Relaxed structures from a DFT study of a free-standing (111) film of 5 cation layers cut from rhombohedral (R3) HfO2; indexed on a 5.1 × 5.1 × 5.1 Å cell, with 2 × (O replaced by 2 F) on each face per 44 Å² cell, faces named by its polarization as cut

They can include metastable forms, forms that only their symmetry keeps from distorting, and reference structures, such as a clean host or a free molecule. Many lattices were held, and may come from another functional. Learned potentials proposed many of the starting structures, and made any amorphous part.

A film (8 F, 20 Hf and 36 O atoms), relaxed in r2SCAN+rVV10:
64
Lattice="7.1319 0 0 3.5659 6.1764 0 0 0 30" pbc="T T F"
F 5.345 1.315 7.023
F 3.016 5.017 7.776
F 0.591 0.86 8.21
F 5.62 3.66 8.284
O 7.263 5.981 8.62
Hf 5.586 0.87 8.853
O 1.837 3.039 8.997
Hf 2.233 1.02 9.372
Hf 3.674 4.061 9.385
Hf 7.319 4.102 9.413
O 4.059 2.055 9.65
O 6.733 2.139 10.15
O 9.336 5.397 10.109
O 5.213 5.257 10.155
O 2.047 1.281 11.36
O 7.323 4.324 11.396
O 3.541 3.923 11.603
O 5.227 1.002 11.983
Hf 7.114 2.049 12.161
Hf 5.403 5.135 12.291
Hf 9.047 5.163 12.297
Hf 3.61 2.058 12.441
O 0.205 0.079 12.693
O 5.604 3.217 13.036
O 8.709 3.084 13.143
O 6.947 6.109 13.216
O 3.612 2.215 14.439
O 9.142 5.24 14.439
O 5.041 5.084 14.561
O 7.086 1.892 14.703
Hf 3.593 0.005 15.246
Hf 5.4 3.106 15.246
Hf 8.86 3.07 15.266
Hf 10.688 6.163 15.383
O 7.145 4.217 15.606
O 1.984 0.976 16.068
O 5.135 1.077 16.082
O 3.477 3.992 16.214
O 8.419 2.956 17.376
O 7.068 0.078 17.46
O 5.61 3.14 17.52
O 7.273 5.942 17.722
Hf 1.813 1.049 18.216
Hf 5.298 1.13 18.216
Hf 3.71 4.158 18.2
O 3.495 2.182 18.434
Hf 7.17 4.067 18.51
O 5.241 5.208 19.093
O 9.161 4.701 19.233
O 7.181 1.883 19.297
O 4.824 0.866 20.213
O 2.181 1.089 20.423
F 4.375 3.512 20.612
O 7.025 4.046 20.65
Hf 8.885 5.204 21.193
Hf 7.568 2.009 21.294
Hf 5.481 5.319 21.371
O 3.547 6.078 21.359
Hf 3.662 1.812 21.624
O 2.08 3.263 21.825
F 5.763 2.016 22.347
O 7.348 6.044 22.268
F 1.672 1.044 22.784
F 4.986 4.357 22.977

A film (8 F, 20 Hf and 36 O atoms), relaxed in r2SCAN+rVV10:
64
Lattice="7.1319 0 0 3.5659 6.1764 0 0 0 30.5" pbc="T T F"
F 5.582 1.147 7.007
F 3.8 4.235 7.008
F 0.648 0.357 8.187
F 5.997 3.444 8.187
O 3.691 0.052 8.621
O 1.908 3.14 8.621
Hf 5.584 1.145 8.89
Hf 3.801 4.233 8.892
Hf 2.164 1.229 9.284
Hf 7.513 4.318 9.284
O 4.086 2.338 9.617
O 9.434 5.427 9.616
O 7.147 2.049 10.023
O 5.364 5.138 10.022
O 2.211 1.257 11.273
O 7.56 4.346 11.272
O 5.335 1.001 11.674
O 3.552 4.089 11.672
Hf 7.24 2.1 12.063
Hf 5.457 5.189 12.063
Hf 3.779 2.161 12.321
Hf 9.128 5.249 12.322
O 0.348 0.18 12.749
O 5.696 3.269 12.747
O 8.812 3.01 13.114
O 7.029 6.097 13.114
O 3.849 2.202 14.335
O 9.198 5.289 14.336
O 6.985 1.955 14.694
O 5.203 5.042 14.695
Hf 1.767 3.06 15.143
Hf 7.116 6.148 15.143
Hf 0.079 0.025 15.354
Hf 5.427 3.113 15.355
O 1.991 1.13 15.802
O 7.341 4.218 15.804
O 5.129 0.882 16.162
O 3.346 3.969 16.162
O 0.166 0.074 17.383
O 5.514 3.162 17.384
O 6.846 5.993 17.75
O 8.629 2.903 17.75
Hf 5.198 0.924 18.176
Hf 3.415 4.011 18.176
Hf 1.737 0.983 18.436
Hf 7.086 4.072 18.435
O 3.642 2.084 18.827
O 8.991 5.172 18.823
O 6.766 1.825 19.226
O 4.982 4.915 19.226
O 1.83 1.033 20.477
O 7.18 4.122 20.475
O 4.89 0.745 20.882
O 3.106 3.835 20.882
Hf 6.811 1.856 21.214
Hf 5.028 4.945 21.215
Hf 3.392 1.94 21.606
Hf 8.739 5.028 21.61
O 5.284 3.033 21.876
O 10.633 6.121 21.878
F 8.327 2.727 22.312
F 6.546 5.811 22.312
F 3.394 1.934 23.49
F 8.744 5.023 23.493

A film (8 F, 20 Hf and 36 O atoms), relaxed in r2SCAN+rVV10:
64
Lattice="7.1319 0 0 3.5659 6.1764 0 0 0 31.1" pbc="T T F"
F 5.792 0.941 7.015
F 3.999 4.428 7.494
F 6.427 3.18 8.237
F 0.835 0.645 8.441
O 7.602 5.995 8.684
Hf 5.901 1.033 8.9
O 2.107 3.011 9.054
Hf 2.594 1.012 9.407
Hf 3.916 4.082 9.354
Hf 7.652 4.134 9.547
O 4.373 2.135 9.593
O 9.672 5.446 10.026
O 5.616 5.05 10.079
O 7.051 2.167 10.426
O 2.611 1.043 11.363
O 7.661 4.453 11.578
O 3.806 3.862 11.677
O 5.394 0.931 12.243
Hf 5.705 5.174 12.183
Hf 7.204 2.06 12.408
Hf 9.453 5.118 12.401
O 0.534 0.084 12.644
Hf 3.813 2.039 12.719
O 1.832 2.881 13.206
O 5.761 3.342 13.201
O 3.253 0.046 13.589
O 9.548 5.082 14.403
O 7.089 1.776 14.777
O 3.824 2.3 14.766
Hf 1.866 3.1 15.286
O 5.132 5.02 15.331
Hf 5.628 3.034 15.507
Hf 3.343 0.003 15.594
O 7.406 4.193 15.77
Hf 3.539 6.114 15.815
O 5.147 0.738 16.335
O 1.881 1.261 16.324
O 2.989 4.131 16.698
O 5.718 2.991 17.512
O 7.139 0.156 17.895
O 6.775 5.872 17.9
Hf 5.158 0.998 18.381
O 8.438 2.953 18.456
Hf 1.767 0.977 18.693
Hf 3.085 4.096 18.699
O 3.576 2.106 18.858
Hf 6.832 4.04 18.918
O 8.731 5.351 19.423
O 4.877 4.76 19.523
O 6.361 1.994 19.738
O 1.92 0.869 20.674
O 6.922 4.163 21.022
O 2.866 3.767 21.075
O 4.599 0.901 21.507
Hf 4.886 5.08 21.554
Hf 6.379 2.025 21.694
Hf 8.622 5.131 21.747
O 6.866 0.026 22.047
Hf 3.072 2.003 22.2
O 4.936 3.217 22.416
F 8.138 2.393 22.659
F 6.113 6.033 22.863
F 8.54 4.786 23.607
F 3.18 2.096 24.085

A film (8 F, 20 Hf and 36 O atoms), relaxed in r2SCAN+rVV10:
64
Lattice="7.1319 0 0 3.5659 6.1764 0 0 0 31.2" pbc="T T F"
F 5.798 0.982 6.991
F 4.003 4.473 7.465
F 6.419 3.221 8.213
F 0.84 0.689 8.411
O 7.611 6.035 8.657
Hf 5.907 1.071 8.875
O 2.114 3.051 9.022
Hf 3.927 4.119 9.323
Hf 2.598 1.05 9.38
Hf 7.657 4.172 9.513
O 4.378 2.171 9.572
O 5.621 5.094 10.048
O 9.686 5.485 10
O 7.061 2.209 10.399
O 2.603 1.088 11.335
O 7.668 4.508 11.538
O 3.823 3.904 11.645
O 5.407 0.967 12.209
Hf 5.716 5.211 12.156
Hf 7.222 2.092 12.38
Hf 9.46 5.151 12.358
O 0.54 0.113 12.638
Hf 3.828 2.081 12.683
O 1.843 2.935 13.164
O 5.788 3.378 13.166
O 3.256 0.097 13.558
O 9.506 5.135 14.371
O 3.836 2.38 14.714
O 7.134 1.817 14.761
Hf 1.886 3.138 15.252
O 5.141 5.062 15.322
Hf 5.642 3.059 15.505
Hf 3.391 0.018 15.561
O 7.413 4.215 15.728
Hf 10.654 6.138 15.751
O 5.154 0.838 16.294
O 1.952 1.311 16.321
O 2.974 4.191 16.678
O 5.715 3.058 17.506
O 7.134 0.289 17.798
O 6.853 5.889 17.818
Hf 5.209 1.049 18.394
Hf 1.807 0.972 18.491
O 8.446 2.959 18.457
Hf 3.124 4.101 18.698
O 3.58 2.11 18.81
Hf 6.866 4.092 18.912
O 4.89 4.962 19.399
O 8.787 5.37 19.38
O 6.325 2.105 19.784
F 1.975 0.935 20.541
O 6.834 4.456 20.935
O 3.097 3.836 20.998
Hf 4.88 5.004 21.517
O 4.552 0.858 21.6
Hf 6.456 2.031 21.765
Hf 8.657 5.038 21.773
O 6.902 0.052 21.943
Hf 3.101 2.079 22.338
O 8.262 2.747 22.26
O 5.008 3.25 22.504
F 2.313 0.079 22.815
F 8.585 5.082 23.664
F 3.204 2.235 24.209

A film (8 F, 20 Hf and 36 O atoms), relaxed in r2SCAN+rVV10:
64
Lattice="7.1319 0 0 3.5659 6.1764 0 0 0 30.9" pbc="T T F"
F 1.346 0.993 7.023
F 3.13 4.465 7.489
F 7.854 3.232 8.247
F 6.298 0.688 8.436
O 6.665 6.046 8.691
Hf 1.233 1.078 8.908
O 5.022 3.056 9.048
Hf 3.209 4.124 9.349
Hf 4.547 1.058 9.415
Hf 6.607 4.182 9.544
O 2.761 2.177 9.617
O 4.584 5.487 10.019
O 8.649 5.098 10.083
O 7.2 2.208 10.424
O 4.551 1.097 11.373
O 6.597 4.513 11.565
O 3.318 3.912 11.682
O 1.726 0.967 12.233
Hf 8.554 5.208 12.189
Hf 7.038 2.086 12.403
Hf 4.814 5.152 12.409
O 6.597 0.108 12.692
Hf 3.304 2.084 12.705
O 5.296 2.938 13.199
O 8.467 3.374 13.186
O 3.867 0.09 13.585
O 4.783 5.14 14.418
O 3.293 2.396 14.726
O 7.13 1.822 14.794
Hf 5.252 3.116 15.285
O 9.118 5.045 15.34
Hf 8.632 3.046 15.538
Hf 7.3 6.171 15.583
O 6.855 4.186 15.829
Hf 3.587 6.151 15.777
O 1.982 0.829 16.313
O 5.148 1.289 16.323
O 4.147 4.187 16.701
O 8.649 3.053 17.545
O 7.118 0.364 17.793
O 7.366 5.894 17.891
Hf 1.931 0.99 18.41
O 5.809 2.928 18.479
Hf 5.339 0.922 18.632
Hf 3.975 4.002 18.682
Hf 7.391 4.067 18.892
O 3.565 2.028 18.978
O 9.386 4.918 19.359
O 5.322 5.346 19.427
O 7.981 2.142 19.794
O 5.542 0.919 20.666
O 7.39 4.67 20.838
O 3.894 3.763 21.125
Hf 9.353 5.074 21.442
O 2.497 0.921 21.626
Hf 7.652 1.807 21.696
Hf 5.608 4.972 21.865
Hf 4.204 1.909 22.102
O 3.822 6.075 22.199
O 6.069 2.896 22.284
F 8.819 3.339 22.529
F 4.823 0.024 22.9
F 5.955 5.19 23.707
F 3.825 2.442 23.877
